## Ce-doped BaTiO₃ perovskite (1 Ce replacing Ti per 8 f.u.), stress-free, space group R3m, pseudocubic axes a ≤ b ≤ c
PBEsol on r²SCAN+rVV10 geometries results
remark: not checked against measurements
average BEC of Ba along a: 2.79 e
mean Ba BEC along b: 2.79 e
site-averaged BEC of Ba along c: 2.79 e
average BEC of Ti along a: 5.71 e
mean Ti BEC along b: 5.71 e
site-averaged BEC of Ti along c: 5.71 e